According to HSE06-D3(BJ)//r2SCAN+rVV10 with a ωB97M-V cluster correction, the etch step (*Ge)SiH3 + H(g) → *Ge• + SiH4(g) (H• breaking the last Si-Ge back bond, from the Si side) on mono-H-terminated Ge(111), one H per top-layer Ge (1.25 nm^2 surface supercell) (remark: r2SCAN+rVV10 missed its lab check on barriers; no saddle was found; semilocal DFT tends to lower or remove radicals' barriers) has an effective barrier including desorption, defined as the largest rise from any state to a later state of 0.23 eV.